First-principles data

r2SCAN+rVV10 predicts that Ag2GaAlTe4 (space group I-4) has a formation enthalpy of -0.3 eV/atom.
As measured, ZnMoO4 (P-1) has a formation enthalpy of -1139.7 kJ/mol. r²SCAN predicts that monoclinic ZnMoO4 has a formation enthalpy of -2.0 eV/atom.